Computed values

cubic diamond (carbon), Cl_C center, Δμi = 0 for all elements, relative to the elemental phases by rev-vdW-DF2 with HSE06 band edges (remark: not checked against measurements) -> E_form (EF at midgap) 14.58 eV, preferred defect charge q with the electron chemical potential at mid-gap 0.00 e
gas-phase insertion transition state [SiH2Cl2···SiCl2]‡ leading to SiHCl2SiHCl2, on the singlet surface by ωB97X-D3(BJ) -> breaking Si–H bond length 1.71 Å, Mayer bond order of the breaking Si–H bond 0.46, interatomic distance of the nascent Si-Si bond 2.33 Å, Mayer bond index of the incipient Si–Si bond 0.80, r(Si–H) for the bond being formed 1.78 Å, Mayer bond index for the forming Si-H bond 0.46
interstitial O near the interface of amorphous HfO2 on amorphous In3GaZn2O8, 5.9 Å into the amorphous HfO2 from interface 1, bonded to 2 Hf + 1 O at charge +2, bonded to 3 Hf at charge -2 by DFT-HSE06 (remark: one site in one model; the glass itself may hold the carrier; includes a wider rearrangement of the stack; the defect moves or rebonds away from this site; not converged with the cell's size; this method missed its lab check; includes rebonding) -> configuration-coordinate difference ΔQ between the +2 and 0 charge states 18.8 amu^½ Å
bare RuAl (110) substrate, Mo atom (bonded to 6 C, and to 2 Al of the surface) of intact adsorbed Mo(CO)6, coverage = 1.00/nm2 by r2SCAN on r2SCAN+rVV10 geometries (remark: at best metastable, as a reacted form is lower) -> Bader charge on Mo in the ground state 1.14 e, q_Bader(Mo) with the core hole (hole charge included) 0.78 e, Bader electrons gained by the adsorbate upon core-hole creation (overestimates the charge transfer) 0.95
amorphous In-Ga-Zn oxide (In:Ga:Zn = 1:3:2), O atom (bonded to 1 In and 2 Ga; 2.99 Å from the defect) at interstitial H (charge -1; as H on metal; nearest metals Zn at 1.8 Å, In at 1.9 Å, Ga at 2.7 Å, In at 3.2 Å and Ga at 3.2 Å) by LAK on r2SCAN geometries (remark: such values missed their lab check; a learned potential made the glass; usually not the lowest form at this charge) -> C_Q(¹⁷O) 5.16 MHz
the aqueous cleavage of the Si-O bond of Si(CH3)3-OSi(OH)3 (a cluster model of a silylated oxide or low-k film) by NH3, 3 further explicit waters, etchant at 1 mol/L, direct path with no adduct by LC-ωPBE-D3(BJ)/SMD//B3LYP-D4 (remark: this method missed its lab check; the change with temperature is unreliable) -> log₁₀(k_TST/s⁻¹) per bond (80 °C, [etchant] = 1 M) -4.9
Rh3LaSi2 (P6/mmm), r2SCAN lattice parameters and atomic positions by DFT-HSE06 -> vF (Fermi-surface average) 9.82 ×10⁵ m/s
W5Si3 (I4/mcm), off-center N on Si's site, the 8h Si site by RPBE (remark: not checked against measurements) -> ΔEf relative to the most stable N site (W-rich limit set by E_f = 0 for a native defect) 0.33 eV, ΔEf relative to the most stable N site (Si-rich limit set by E_f = 0 for a native defect) 1.22 eV, relative formation energy of N (most stable site = 0) at chemical potentials midway between the two limits 0.52 eV